According to DFT-r2SCAN, a (0001) thin film of Ni2Sn3 (about 11 Å thick) has a calculated energy band gap of 0.0 eV.
According to DFT-r2SCAN, a (1 0 0) slab of Y2ZrCo2 (Immm, No. 71) (5.6 Å film) has a calculated energy band gap of 0.0 eV.
According to TASK, Hf3Ti2Se8Te2 (Cm, No. 8) has a calculated energy band gap of 0.0 eV.
At the DFT-HSE06 level, a (0 1 0) slab of AuAsTe (Cm, No. 8) (10.0 Å film) shows a calculated energy band gap of 0.0 eV.